Computed values

Mo2ZrO8 [C2/m, #12] was studied in TASK, where its hole eff. mass (directional harmonic avg.) equals 2.472 m0.
Within DFT-PBEsol, ZnBaO2 [P3121, #152] (under biaxial strain of -1.6% in the (10-10) plane) (remark: doubtful) is found to have a hole eff. mass (directional harmonic avg.) of 2.712 m0.
LiScSn2O6 [R3] was studied in TASK (remark: doubtful), where its hole eff. mass (directional harmonic avg.) equals 3.935 m0.
CsSbTe2 [R3m, #160] (+1.2% shear, axes [0001] and [11-20]) was studied in DFT (LDA) (remark: doubtful), where its hole eff. mass (directional harmonic avg.) equals 1.382 m0.
Within DFT (LDA), PbSrK2Si2O7 [P3, #143] (remark: doubtful) is found to have a hole eff. mass (directional harmonic avg.) of 7.074 m0.
Within DFT (LDA), C28H22O2S4 [P21/c, #14] (1 GPa) is found to have a hole eff. mass (directional harmonic avg.) of 1.350 m0.
Within r²SCAN+D3(BJ), C8H7BrO2 [P-1] (at 6 GPa) (remark: doubtful) is found to have a hole eff. mass (directional harmonic avg.) of 1.921 m0.
Within revTPSS, NiSrSeO6 [P312, #149] is found to have a hole eff. mass (directional harmonic avg.) of 2.778 m0.
SiH3F [P21/c, #14] (+2.25% shear, axes [001] and [010]) was studied in DFT (LDA) (remark: doubtful), where its hole eff. mass (directional harmonic avg.) equals 2.573 m0.
Within DFT-PBEsol, TlY2CsS4 [P-6m2, #187] is found to have a hole eff. mass (directional harmonic avg.) of 0.664 m0.
Within N12, InGa5P2As4 [P3m1] (remark: doubtful: the gap is so narrow that the bands may be inverted) is found to have a hole eff. mass (directional harmonic avg.) of 0.149 m0.
Li5NBr2 [Immm, #71] was studied in LAK (remark: doubtful), where its hole eff. mass (directional harmonic avg.) equals 4.987 m0.
LaNaK2F6 [I4/m, #87] (under biaxial strain of +0.75% in the (001) plane) was studied in DFT-PBEsol (remark: doubtful), where its hole eff. mass (directional harmonic avg.) equals 4.151 m0.
C6H3Cl3 [C2/c, #15] (under biaxial strain of -2.4% in the (001) plane) was studied in rVV10, where its hole eff. mass (directional harmonic avg.) equals 1.765 m0, its elastic strain energy equals 1.404 meV per atom and its average in-plane stress (tensile positive) equals -0.691 GPa.
Within mTASK, Cs3H2F [Immm, #71] (remark: doubtful) is found to have a hole eff. mass (directional harmonic avg.) of 1.829 m0.
Within DFT-PBEsol, rhombohedral MoLu6O12 [R-3, #148] (remark: doubtful) is found to have a hole eff. mass (directional harmonic avg.) of 2.006 m0.
Within rev-vdW-DF2, Zn5MgSe2Te4 [P3m1, #156] is found to have a hole eff. mass (directional harmonic avg.) of 0.281 m0.
InAlMgSiO6 [R3, #146] was studied in DFT-r2SCAN, where its hole eff. mass (directional harmonic avg.) equals 2.082 m0.
Within HISS, C10H8N6 [P21] (at 1.5 GPa) (remark: doubtful) is found to have a hole eff. mass (directional harmonic avg.) of 5.887 m0.
Ba2AgAuTe2F2 [P-4m2] was studied in HLE16, where its hole eff. mass (directional harmonic avg.) equals 0.773 m0.
SrGe2Br6 [C2/m, #12] was studied in r²SCAN+rVV10, where its hole eff. mass (directional harmonic avg.) equals 1.166 m0 and its optical transition energy (median) equals 5.657 eV.
C10H9N3 [P-1, #2] (1 GPa) was studied in r²SCAN+D3(BJ), where its hole eff. mass (directional harmonic avg.) equals 2.691 m0.
Mg7Se5Te2 [R3m] (+2% uniaxial strain along [11-20], other dimensions held) was studied in DFT-r2SCAN, where its hole eff. mass (directional harmonic avg.) equals 0.569 m0, its elastic strain energy equals 2.466 meV per atom and its uniaxial stress (tension positive) equals 1.409 GPa.
ordered Sr0.5Ca0.5InAlTe4 [P422, #89] was studied in DFT-r2SCAN, where its hole eff. mass (directional harmonic avg.) equals 0.566 m0, its isotropic shear modulus μ (Hill approximation) equals 14.43 GPa, its Hill-averaged Young's modulus equals 36.43 GPa, its stiffness matrix element C11 equals 37.24 GPa and its stiffness matrix element C12 equals 20.40 GPa.